Computed values

Crystal, Space group, Theory, Result
scandium ruthenium silicide Sc2Ru3Si4, C2/c, r²SCAN, "unscreened Drude plasma energy 1.11 eV; minimum principal-axis bare plasma energy ħω_p,min 1.01 eV; lowest plasmon frequency 20.42 eV; opaque-surface solar absorptance α_sol 51 %; visible light transmittance of a 10 nm film 19 %; hyperbolic spectral bandwidth Δ(ħω) 0.00 eV"
NiPdPtGa intermetallic, F-43m, r²SCAN, "unscreened Drude plasma energy 3.91 eV; lowest plasmon frequency 16.91 eV; −ε′/ε″ (633 nm) 0.02; opaque-surface solar absorptance α_sol 40 %; visible light transmittance of a 10 nm film 29 %; mean ε2 over 800–2500 nm (interband only, no Drude term) 44"
CaSc4Rh5 intermetallic, P4/mmm, r²SCAN, "unscreened Drude plasma energy 4.59 eV; minimum principal-axis bare plasma energy ħω_p,min 4.53 eV; lowest plasmon frequency 10.80 eV; −ε′/ε″ (633 nm) 0.67; opaque-surface solar absorptance α_sol 39 %; visible light transmittance of a 10 nm film 44 %"
AcRuAsH, P4/nmm, r²SCAN, "unscreened Drude plasma energy 3.16 eV; minimum principal-axis bare plasma energy ħω_p,min 3.09 eV; lowest plasmon frequency 12.46 eV; opaque-surface solar absorptance α_sol 58 %; visible light transmittance of a 10 nm film 27 %; hyperbolic spectral bandwidth Δ(ħω) 0.00 eV"